Computed values

With HISS, we obtain for F_i in a-In-Ga-O (In:Ga = 1:1) (fluoride site in the -1 state, F bound to 2 Ga (1.99, 2.07 Å), EF at the CB edge, ref. ½F2) (remark: a learned potential made the glass; not checked against measurements; one site in one model) a formation energy at charge -1 of -3.74 eV.
With rev-vdW-DF2, we obtain for CH2CH on the (110) surface of tungsten (remark: this method missed its lab check) a ΔE_form (ref. CH4(g) and H2(g)) of 0.56 eV.
With optB88-vdW//rev-vdW-DF2, we obtain for MoCp(CO) adsorbed on Mo(321) (remark: the same calculation in rev-vdW-DF2 missed its lab check) a formation energy relative to Mo(s), CH4(g), H2O(g) and H2(g) of 3.86 eV.
Calculations on Ta(NH3)I5 adsorbed on N-terminated ε-TaN(10-11) with optB88-vdW//rev-vdW-DF2 (remark: the same calculation in rev-vdW-DF2 missed its lab check; some starts fell apart, so it may be short-lived) yield a formation energy relative to Ta(s), HI(g), NH3(g) and H2(g) of -8.32 eV.
Calculations on cyclo[CCHCHCHCH] adsorbed on Si-terminated C54-TiSi2(111) with RPBE//rev-vdW-DF2 (remark: the same calculation in rev-vdW-DF2 missed its lab check; the surface itself rearranges) yield a ΔE_form (ref. CH4(g) and H2(g)) of 7.21 eV.
Calculations on CI on the (0001) surface of ruthenium with rev-vdW-DF2 (remark: this method missed its lab check) yield a reaction energy to form it from the gases CH4, HI and H2 of 0.44 eV.
Calculations on an interstitial N2 molecule in amorphous InGaZnO4 (at a site beside a void where it rests at charge 0 as an N2 molecule, with N bonded to no metal, and N bonded to no metal, Fermi level at the conduction band minimum, against N2 gas) with HISS (remark: a learned potential made the glass; not checked against measurements; without dispersion; one site in one model) yield a formation energy at charge 0 of 0.56 eV.
With r²SCAN+rVV10//rev-vdW-DF2, we obtain for Co(acac) adsorbed on Si-terminated CoSi2(111) (acac: acetylacetonate) (remark: the same calculation in rev-vdW-DF2 missed its lab check) a formation energy relative to Co(s), CH4(g), H2O(g) and H2(g) of 4.84 eV.
With RPBE//rev-vdW-DF2, we obtain for SiICH2CHCH2 adsorbed on Ni-terminated δ-Ni2Si(100) (axes b < a < c) (remark: the same calculation in rev-vdW-DF2 missed its lab check) an energy of formation from CH4(g), SiH4(g), HI(g) and H2(g) of 1.42 eV.
With r²SCAN+rVV10//rev-vdW-DF2, we obtain for CH3C(CH2)CH2 on the (111) surface of copper (remark: the same calculation in rev-vdW-DF2 missed its lab check) a ΔE_form (ref. CH4(g) and H2(g)) of 3.58 eV.
With rev-vdW-DF2, we obtain for atomic H adsorbed on Si-terminated tetragonal MoSi2(112) precovered with 9.7 H per nm² (slab area 1.24 × 10⁻¹⁴ cm² per cell) (remark: this method missed its lab check on clean surfaces; the surface itself rearranges) a formation energy w.r.t. H2 gas of 0.01 eV and an adsorption energy penalty vs. the clean surface (positive = weaker binding) of 0.53 eV.
With r²SCAN+rVV10//rev-vdW-DF2, we obtain for Ti(CH3CH(CH3)O)3 adsorbed on Al-terminated γ-TiAl(110) (remark: the same calculation in rev-vdW-DF2 missed its lab check; the slab's lower magnetic state isn't used) a formation energy relative to Ti(s), CH4(g), H2O(g) and H2(g) of 0.93 eV.
With rev-vdW-DF2, we obtain for SiH2Cl adsorbed on the (10-12) facet of TaSi2 with Si as the terminating layer (remark: this method missed its lab check) a reaction energy to form it from the gases SiH4, HCl and H2 of -1.77 eV.
With HISS, we obtain for an H atom in an interstitial position near the boundary between monoclinic HfO2(001) and amorphous SiO2 (1.5 Å into the amorphous SiO2 from interface 1, bonded to 1 O at charge +1, bonded to 1 Hf + 1 Si at charge -1, Fermi level at the VBM of monoclinic HfO2, against H2 molecules) (remark: one site in one model; the H stays a proton, with its electrons on the stack's own atoms; not checked against measurements) a formation energy of the defect with charge q = 0 of 1.83 eV.
With rev-vdW-DF2, we obtain for B2 on the (211) surface of rhodium (remark: this method missed its lab check) a ΔE_form (ref. BH3(g) and H2(g)) of -3.11 eV.
With HSE06, we obtain for H_i point defect near the interface of a-Al2O3 on a-InGaZn4O7 (site in a-Al2O3 at 0.8 Å from interface no. 1, bound to 1 O in the +1 state and to 1 Ga in the -1 state, Fermi energy at the a-InGaZn4O7 valence band edge, vs. H2 molecules) (remark: one site in one model; includes a wider rearrangement of the stack; not checked against measurements) a formation energy of the defect with charge q = -1 of 3.35 eV.